Formula	Case	Theory	Zr-O internuclear distance across the new bond in the optimized product structure [Å]
silanol-terminated SiO₂(101) in the α-cristobalite structure, αOH = 4.9 OH/nm² (single silanols only)	reaction O-SiMe3* + ZrCp(NMe2)3 → O-Zr(C5H5)(NMe2)2* + SiMe3(NMe2) (inhibitor's displacement; following O-H* + SiMe3(NMe2) → O-SiMe3* + HNMe2; the grafted Si is bonded to one O of the surface), 1.63 nm² supercell	r2SCAN+rVV10	1.99